Computed values

crystal & space group & system & theory & remark & result \\
\hline
FePd$_3$Cu intermetallic & Cmcm & (001) surface plane, 5.8 Å film & r²SCAN & - & work function φ 4.7 eV \\
TaRhP (tantalum rhodium phosphide) & Pnma & (001) surface plane, 10.7 Å film & vdW-DF2 & - & work function φ 4.7 eV \\
CaZn2Sb2 & Amm2 & Si substituting for Sb (8-fold site), 1 in 12 & HSE06 & doubtful: it includes the strain energy of another functional's geometry & substitution energy E$_{sub}$ 1.3 eV \\
La$_3$AlN (lanthanum aluminum nitride) & R$\bar{3}$m & S$_{N}$ center, 1 in 7 & HSE06 & - & average DOS within approximately ±0.4 eV of the Fermi level 0.395 states/eV per atom \\
Cu$_7$In$_6$ intermetallic & R$\bar{3}$m & (10$\bar{1}$1) surface plane, 4.4 Å film & HSEsol & - & average DOS within approximately ±0.2 eV of the Fermi level 0.409 states/eV per atom \\
Ti$_6$Sn$_2$O (titanium tin oxide) & Fm$\bar{3}$m & - & SevenNet-l3i5 (machine-learned potential) & doubtful: the cell is unstable against strain in DFT & arithmetic mean of the Voigt and Reuss shear moduli 38.50 GPa; Hill Young's modulus E$_H$ 104.8 GPa; C11 162.3 GPa; C12 106.3 GPa; C44 47.70 GPa; Poisson's ratio from the Hill-averaged bulk and shear moduli 0.360 \\
SrAgBiSe3 & P21/m & neutral Se vacancy (next to 1 Ag, 2 Bi and 3 Sr), 24-atom cell, from the pure elements & r²SCAN+D3(BJ)-ATM & - & formation energy E$_f$ 2.2 eV \\
BaLaNO & Pmc2$_1$ & neutral F$_{i}$ center, 32-atom cell, from the pure elements & HSE06 & doubtful: it includes the strain energy of another functional's geometry & formation energy E$_f$ -3.9 eV \\
CaTiO3 & R-3 & - & HSE06 & - & unit cell dimension a 5.268 angstrom; cell parameter along the c axis 15.05 angstrom \\
KLaYMnO$_5$ & Imm2 & - & SevenNet-0 (machine-learned potential) & - & ω$_{max}$(Γ) of the simulation cell 516.7 cm-1 \\
Li$_{14}$P$_2$N$_6$O$_3$ & P$\bar{3}$ & - & r²SCAN0 & - & calculated largest spacing between adjacent energy levels near the Fermi level 6.339 eV; calculated energy gap between occupied and unoccupied states 6.339 eV \\
MgLaPdAg intermetallic & R3m & (11$\bar{2}$0) surface plane, 4.6 Å film & HSE06 & doubtful: it includes the strain energy of another functional's geometry & E$_{surf}$ 0.9 J m-2 \\
MgPtIn & I4mm & - & r²SCAN & - & unit cell dimension a 3.483 angstrom; cell parameter along the c axis 8.851 angstrom; mass per unit volume 10.34 g/cm³; average nearest-neighbor distance 2.795 angstrom; shortest interatomic distance 2.793 angstrom \\
ordered Mg$_{0.125}$Cd$_{0.875}$O & P3m1 & - & HISS & - & calculated largest spacing between adjacent energy levels near the Fermi level 2.236 eV; calculated energy gap between occupied and unoccupied states 2.236 eV \\
NbRh$_8$ intermetallic & I4/mmm & (100) surface plane, 8.1 Å film & r²SCAN & - & average nearest-neighbor distance 2.603 angstrom; film thickness t from the outermost nuclear positions 6.616 angstrom; shortest interatomic distance 2.575 angstrom \\
Nb$_2$MoCo intermetallic & P4/mmm & - & SevenNet-l3i5 (machine-learned potential) & - & arithmetic mean of the Voigt and Reuss shear moduli 23.96 GPa; Hill Young's modulus E$_H$ 69.18 GPa; C11 230.6 GPa; C12 201.7 GPa; C13 186.5 GPa; C33 233.2 GPa \\